[HSE06] Si DB backed by three O atoms near the Si0.5Ge0.5(001)/SiO2 interface, Si0.5Ge0.5 strained to Si, 3.6 Å into the amorphous SiO2 from interface 2, total charge 0, reaction: Si-H + HF → Si-F + H2 (remark: one path at one site in one model; not checked against measurements): energy of the transition state relative to the neutral passivated site alone and HF in the gas = 1.42 eV, energy of the final state relative to the neutral passivated site alone and HF in the gas = -1.26 eV, reaction energy from separated reactants to separated products = -1.29 eV